Computed values

## gaseous Ge(OMe)4⁻, doublet, anion of: tetramethoxygermane
ωB97X-D3(BJ) results
shortest distance from the central germanium atom to a ligand oxygen atom: 1.828 Å
center-to-ligand d<sub>max</sub>(Ge–O): 1.912 Å
smallest angle subtended at germanium by two bonded oxygen atoms: 93 degrees
∠(O–Ge–O)_max: 168 degrees

## adsorbate-free α-Al<sub>2</sub>O<sub>3</sub>(0001), ordered monolayer of the carboxylic acid C3H6O2 (R-COOH → RCOO* + H*, R = ethyl, H* on a surface anion), packing density 5.11 molecules/nm², 1 per supercell
BEEF-vdW on rev-vdW-DF2 geometries results
remark: not checked against measurements
per-molecule reaction energy ΔE<sub>r</sub> (from the uncoated surface and gaseous reactant, ΔE<sub>r</sub> < 0 favorable): -2.02 eV

## isolated Pd atom on H–Si(111) with one H bonded to every outermost Si atom
transition-state theory on r²SCAN+rVV10 results
remark: this method missed its lab check on barriers; it lies within the top layers, so is no ordinary adatom
per-path rate constant for hopping in the lowest-barrier direction at 25 °C: 29000 s⁻¹
per-path rate constant for hopping in the lowest-barrier direction at 100 °C: 1.2e+06 s⁻¹
per-path rate constant for hopping in the lowest-barrier direction at 250 °C: 9.1e+07 s⁻¹
per-path rate constant for hopping in the lowest-barrier direction at 400 °C: 9.8e+08 s⁻¹

## cubic GaP, gallium vacancies, q = -3, without phonon-carrier scattering
r²SCAN + T-matrix and Boltzmann transport results
remark: this method missed its lab check on dopants that give free carriers; the defect's scattering is probably a little low; the change in the bonds probably reaches beyond the atoms calculated; a lower structure may have been missed; this charge state may not be the stable one
phonon thermal conductivity at 300 K and a defect density of 1 × 10¹⁷ cm⁻³: 103 W/m-K
lattice thermal conductivity at 300 K for a defect concentration of 1 × 10¹⁸ cm⁻³: 99.1 W/m-K
phonon contribution to the thermal conductivity at 300 K with 1 × 10¹⁹ defects per cm³: 74.1 W/m-K
lattice thermal conductivity at 300 K for a defect concentration of 1 × 10²⁰ cm⁻³: 32.2 W/m-K
lattice thermal conductivity at 300 K for a defect concentration of 1 × 10²¹ cm⁻³: 11.4 W/m-K

## zinc-blende GeSi (space group F-43m), Al on Ge's site, ordered model, charge -1, no free-carrier scattering
PBEsol (partly with r²SCAN force constants) + T-matrix and Boltzmann transport results
remark: the same calculation in r2SCAN missed its lab check on dopants that give free carriers; the real, disordered material conducts heat much less well
phonon thermal conductivity at 300 K and a defect density of 1 × 10¹⁷ cm⁻³: 109 W/m-K
lattice thermal conductivity at 300 K for a defect concentration of 1 × 10¹⁸ cm⁻³: 108 W/m-K
phonon contribution to the thermal conductivity at 300 K with 1 × 10¹⁹ defects per cm³: 103 W/m-K
lattice thermal conductivity at 300 K for a defect concentration of 1 × 10²⁰ cm⁻³: 75.8 W/m-K
lattice thermal conductivity at 300 K for a defect concentration of 1 × 10²¹ cm⁻³: 32.2 W/m-K

## Rh<sub>2</sub>O<sub>3</sub> (space group Pbcn, No. 60)
rev-vdW-DF2 results
remark: not checked against measurements
ΔH<sub>f</sub>(298 K) from Rh(s) and O<sub>2</sub>(g, 1 bar), harmonic approximation: -0.810 eV per atom

## monoclinic (P21/c) HfO2 with Sc on 6.25% of the cation sites and F on 3.12% of the anion sites, stress-free, one quasi-random Hf30Sc2O62F2 cell
DFT-PBEsol results
remark: not checked against measurements
energy difference from the polar Pca2_1 phase, E − E(Pca2_1): -59.3 meV per formula unit

## thermal (plasma-free) ALD of Ir on Ir(211), IrF<sub>6</sub> + SiH<sub>4</sub> chemistry, doses: 10 Pa for 2 s then 100 Pa for 10 s, with 5 s purges
a mean-field microkinetic model on optB88-vdW//rev-vdW-DF2 (worse than guessing on published processes) results
remark: this model missed its lab check; every site acts as a step edge in the model; some by-products' volatility is assumed; self-limited growth
net Ir growth per cycle at 100 °C: 3.2 atoms/nm²
net Ir growth per cycle at 200 °C: 1.6 atoms/nm²

## Ni substituting for Al at the Σ9 (221)[1-10] symmetric tilt grain boundary in CsCl-type NiAl, one antisite atom per 0.74 nm²
DFT-PBEsol results
remark: not checked against measurements
impurity segregation energy at the most favourable site with respect to a substitutional lattice site in bulk NiAl (negative = exothermic): -0.26 eV

## amorphous 3:1:2 indium-gallium-zinc oxide, In atom (bonded to 5 O at 2.06 to 2.25 Å), quenched, defect-free, sample ID 5
HSE06 on r²SCAN geometries results
remark: such values missed their lab check, which had only other elements; a learned potential made the glass; the sign means little, as η is near 1
¹¹⁵In nuclear quadrupole coupling constant (C_Q): 274 MHz

## HF-induced splitting of Si(CH<sub>3</sub>)<sub>2</sub>(NH<sub>2</sub>)-NHSiH<sub>3</sub> (SiCN model cluster) at its Si–N bond with H<sub>3</sub>O⁺ as co-reactant under aqueous conditions, 3 extra explicit H2O, [preassociated etchant] = 1 M, associative mechanism
ωB97M-V/C-PCM//B3LYP-D4 results
remark: this method missed its lab check; in ωB97M-V/SMD it lies below a neighboring minimum, so is no barrier from that side
TS2 free energy referenced to the free reactants (H-transfer step, T = 25 °C): -50.1 kJ/mol

## Os (space group P6<sub>3</sub>/mmc, No. 194), interstitial O diffusion
PBEsol on rescaled r²SCAN geometries results
remark: the same calculation in r2SCAN missed its lab check on diffusivities; reaching this path from the most stable site may cost more
migration barrier for 3D diffusion without ZPE correction: 2.19 eV
activation energy for three-dimensional migration including r2SCAN zero-point energy: 2.14 eV